Computed values

one-shot HSE06 on r2SCAN+rVV10 orbitals and geometries run on vacuum-separated Hf0.5Zr0.5O2 (001) slab containing 2 cation planes and constructed from the non-centrosymmetric orthorhombic structure (space group Pca2_1), Ps along c, interleaved Hf and Zr atomic layers, double-sided H2O adsorption, 2 per side per 26 Å² cell (remark: the same calculation in r2SCAN+rVV10 missed its lab check; includes the effect of the field from its faces' net charge; it may have no barrier to the lower form; rough, as the bare film leaves this phase; only metastable) finished: energy change from the bare film (per H2O taken up, negative if favorable) = -0.963 eV
rev-vdW-DF2 run on B in place of one Mo atom 5.0 Å below the Si-terminated tetragonal MoSi2(112) surface, B relaxes off the site (remark: metastable, as the impurity lies lower away from the site) finished: height of B above the clean surface's top atoms = -5.23 Å, displacement of B from the lattice site = 1.33 Å, distance from B to the nearest Si = 1.99 Å, distance from B to the nearest Mo = 2.26 Å, Bader charge of B = -1.36 e, largest displacement of a host atom = 0.28 Å
ωB97M-V//ωB97X-D3(BJ) run on gas-phase dissociative ionization e⁻ + ZrMe(OMe) → Zr(OMe) + CH3⁺ + 2 e⁻ (remark: not checked against measurements; a ground state's spin is unsure) finished: thermochemical threshold energy at 0 K = 12.48 eV
PBEsol ΔSCF on HSE06 geometries run on a-Al2O3/a-InGaZn4O7 stack, O atom (bonded to 2 Al at 1.79 to 1.83 Å and 1 Zn at 2.11 Å; 4.1 Å from the defect's centre; 0.6 Å into the amorphous Al2O3 from the interface) at an O vacancy with 2 N in place of 2 O beside it (charge +2; 1.2 Å into the amorphous Al2O3 from the interface) in a stack (remark: atoms' shifts narrowly missed their lab check; one small model of the interface; includes a wider rearrangement of the stack; includes this model's interface dipole) finished: core-level O 1s binding-energy shift (relative to the mean line inside the amorphous InGaZn4O7 without the defect) = 0.97 eV, initial-state part of the O 1s shift (relative to the mean line inside the amorphous InGaZn4O7 without the defect) = 0.15 eV, final-state (screening) part of the O 1s shift (relative to the mean line inside the amorphous InGaZn4O7 without the defect) = 0.82 eV
RPBE + harmonic transition-state theory on rescaled rev-vdW-DF2 geometries and vibrations run on near-surface diffusion of atomic N into the Ru(10-10) slab, N coverage 1.4 atoms/nm², from the most stable surface site to the most stable subsurface site up to 2.15 Å deep finished: log10 of the rate constant in s⁻¹ (200 °C) = -5.0, log10 of the rate constant in s⁻¹ (300 °C) = -1.8, log10 of the rate constant in s⁻¹ (400 °C) = 0.4
r²SCAN run on In2O3 in the amorphous state, O atom (bonded to 3 In; 3.16 Å from the defect) at an O vacancy holding two H (charge +2; as one H on metal and a hydroxyl; the missing O was bonded to 4 In; nearest metals In at 2.0 Å, In at 2.1 Å, In at 2.7 Å, In at 2.8 Å and In at 3.8 Å) (remark: not checked against measurements; a learned potential made the glass; without the cell's charged background, about 0.2 eV higher per unit of positive charge; with the core hole its sign may differ) finished: initial-state O 1s binding-energy shift (relative to its element's mean in the defect-free film) = 0.41 eV, initial-state O 1s binding-energy shift (relative to the same atom without the defect) = 0.34 eV
RPBE//rev-vdW-DF2 run on the reaction MoNCl2* → MoCl2* + N* on Mo/N-terminated β-Mo2N(001) (remark: the saddle has no imaginary mode on a rigid slab; an earlier saddle may be higher) finished: activation barrier from the adsorbed reactant = 1.40 eV
rev-vdW-DF2 run on the reaction Hacac* → acac* + H* on Mo(111), Hacac: acetylacetone (enol), acac: acetylacetonate (remark: this method missed its lab check) finished: activation barrier from the adsorbed reactant = 0.49 eV, energy of the transition state relative to the gas-phase reactant = -2.00 eV